At the DD-r2SCAN level, iridium in an interstitial position (Ir_i) in alpha-quartz SiO2 in P3_221, no. 154 (overall spin moment 1 μB when the defect charge is 0, 0 μB when it is -1) shows a (0/-1) acceptor level above the valence band of 7.30 eV and a (0/-1) acceptor level below the conduction band of 3.28 eV.